crystal & symmetry & case & functional & remark & result \\
\hline
CuGaSiO4 & Cc & +0.5% biaxial strain in the (001) plane & SevenNet-l3i5 (machine-learned potential) & doubtful: it relaxed to a cell whose proportions differ from the given one's by over 8% & energy relative to the unstrained cell 0.233 meV/atom; mean in-plane stress, positive in tension 0.651 GPa \\
GaAl2As3 & I-4m2 & +2% uniaxial strain along [001], other dimensions held & GFN1-xTB (tight binding) & - & energy relative to the unstrained cell 2.356 meV/atom; uniaxial stress, positive in tension 1.672 GPa \\
WMoSi4 & P2 & +3% biaxial strain in the (001) plane & DFT-HSE06 & doubtful: it includes the strain energy of another functional's geometry & energy relative to the unstrained cell 25.53 meV/atom \\
PtAu & P4/mmm & -0.5% biaxial strain in the (110) plane & EAM (force field) & - & energy relative to the unstrained cell 0.487 meV/atom; mean in-plane stress, positive in tension -0.957 GPa \\